Computed values

compound	space group	case	functional	remark	result
ordered Na$_{0.5}$Li$_{0.5}$Cl	P4/mmm	-	optB88-vdW	-	volume 19.5 Å³ per atom
dolomite C$_2$CaMgO$_6$	R$\bar{3}$	-2% (0001) biaxial strain	HSE06@PBE	-	calculated band gap 7.24 eV
Zn2STe	P-4m2	+3.6% biaxial strain in the (001) plane	TASK	-	mean electron mass 0.22 electron masses
cristobalite-type BPO4	I-4	-	LDA	doubtful	hole mass (harmonic mean over directions) 3.481 m_e